Computed values

At the r2SCAN meta-GGA level, Sn solute atom in the Σ9 (114)/[1-10] symmetric tilt GB of face-centred cubic Ir (solute swapped for an Ir atom 0.9 Å from the plane of the boundary, one per 1.25 nm² of boundary area) (remark: this method missed its lab check) shows a segregation energy from a substitutional site in bulk Ir (negative if bound) of -1.07 eV. At the DFT (PBEsol) level, F segregant at the N-terminated Ir(111)/WC-type TaN(0001) coincidence interface (one impurity atom per 1.02 nm², near-coincidence match of 16:13 surface cells, in-plane rotation 13.9°, misfit accommodated by straining TaN 2.7% and 2.7%) (remark: not checked against measurements; an idealized interface, with no sites tried inside the TaN) shows a segregation energy from a substitutional site in bulk Ir (negative if bound) (most stable site) of -3.27 eV. At the r2SCAN meta-GGA level, Ag segregant at the coincidence interface between Ir(111) and β-Si3N4(0001) (solute at an Ir site, 0.9 Å from the interface plane, 1.60 nm² of interface per solute atom, matching 25:3 surface unit cells, rotated 30°, Si3N4 at 3.2% and 3.2% strain) (remark: not checked against measurements; an idealized interface, with no sites tried inside the Si3N4) shows a segregation energy from a substitutional site in bulk Ir (negative if bound) of -1.21 eV.